Calculated properties

At the PBEsol level, Cu1 Ga1 S1 Te1 (space group Cc, #9) shows a V/N of 22.2 A^3/atom.